According to DFT-PBEsol, the neutral H interstitial in tetragonal silver bismuth tungstate (I-4, no. 82) (24-atom cell) (remark: doubtful: the cell isn't fully relaxed) has a net spin moment of the cell of 1 μB and a largest spin moment on one atom of 0.346 μB.

According to DFT-r2SCAN, a substitutional Zn impurity at the Zr site in tetragonal zirconium orthogermanate (I41/a, no. 88) (1 in 8) has a net spin moment of the cell of 2 μB and a largest spin moment on one atom of 0.190 μB.

At the HISS level, a substitutional Cd impurity at the Cu site in tetragonal Sr2IrCuO6 (I4/m, no. 87) (1 in 5) (remark: not the ground state) shows a net spin moment of the cell of 19 μB and a largest spin moment on one atom of 1.560 μB.

At the DFT (LDA) level, Co substituting for Ni in PdNiF6 (R-3) (1 in 4) shows a net spin moment of the cell of 9 μB and a largest spin moment on one atom of 2.635 μB.

According to rVV10, a substitutional Te impurity at the Cl site in monoclinic PdSe6Cl2 (P21/c, no. 14) (12.5% Te) has a net spin moment of the cell of 1 μB and a largest spin moment on one atom of 0.252 μB.

According to SOGGA, Ge substituting for Nb in Sr2InNbO6 (P21/c) (1 in 4) has a net spin moment of the cell of 1.001 μB and a largest spin moment on one atom of 0.139 μB.

According to N12, a substitutional P impurity at the C site in monoclinic stannous oxalate (C2/c, no. 15) (1 in 12) has a net spin moment of the cell of 1.001 μB and a largest spin moment on one atom of 0.196 μB.

At the DFT-r2SCAN level, a neutral Mn-site vacancy in monoclinic Na3Mn2SbO6 (C2/m, no. 12) (48-atom cell) shows a net spin moment of the cell of 3 μB and a largest spin moment on one atom of 4.379 μB.

At the PBEsol+SOC level, a substitutional Zr impurity at the Mg site in cubic magnesium telluride (F-43m, no. 216) (1 in 16) shows a net spin moment of the cell of 1.996 μB, a largest spin moment on one atom of 1.144 μB and a largest orbital moment on one atom, in size of 0.083 μB.

At the HLE16 level, a neutral Ti-on-Pt antisite in Ti2Pt2InSb (I-42d) (24-atom cell) shows a net spin moment of the cell of 6 μB and a largest spin moment on one atom of 2.095 μB.

According to r²SCAN+D3(BJ), Sn substituting for Nb in NbOBrI2 (C2) (16.7% Sn) (remark: doubtful) has a net spin moment of the cell of 0.247 μB and a largest spin moment on one atom of 0.035 μB.

According to DFT-PBEsol, a substitutional N impurity at the O site in tetragonal iron(III) vanadate (I-4m2, no. 119) (1 in 16) has a net spin moment of the cell of 1 μB and a largest spin moment on one atom of 3.484 μB.